First-principles data

DFT-r2SCAN run on Rh3InSnS2 (R-3m) finished: EFG tensor eigenvalue Vzz for Rh = 2.98 ×10²¹ V/m², EFG asymmetry parameter η at the Rh site = 0.42, EFG tensor eigenvalue Vzz for In = -27.8 ×10²¹ V/m², EFG asymmetry parameter η at the In site = 0.00, magnitude of the In quadrupole coupling constant = 519 MHz, highest nuclear quadrupole resonance frequency of indium = 86.6 MHz
DFT-r2SCAN run on SrPt5Al2 (Immm) finished: elastic stiffness constant C44 = 47.2 GPa, elastic stiffness constant C55 = 90.9 GPa, elastic stiffness constant C66 = 56.5 GPa
DFT-r2SCAN run on Fe6CoAl (P4/mmm) finished: minimum iron–cobalt bond distance d_min = 2.45 Å, dNN(Fe–Fe) = 2.45 Å, minimum iron–aluminum bond distance d_min = 2.52 Å
DFT-r2SCAN run on AgNbF6 (P-31c) finished: V/N = 16.2 A^3/atom
r²SCAN+rVV10 run on YSc2In3Se6 (C2/m) finished: me*[010] = 0.69 m_e, electron mass 4° off the a-axis = 0.71 m_e, electron effective mass at 4° from c* = 5.2 m_e
DFT-r2SCAN run on CuNiSe2 (Pc) finished: avg. Bader charge (Cu) = 0.48 e, avg. Bader charge (Ni) = 0.46 e, avg. Bader charge (Se) = -0.47 e
DFT-r2SCAN run on La3PdSi2 (Pnma) finished: net spin moment = 0.16 μB per atom
DFT-r2SCAN run on CaCo3B2 (P6/mmm) finished: Co 3d orbital occupancy per atom = 7.9, centroid of the occupied Co 3d PDOS (EF = 0) = -2.04 eV, B 2p orbital occupancy per atom = 2.7, centroid of the occupied B 2p PDOS (EF = 0) = -4.05 eV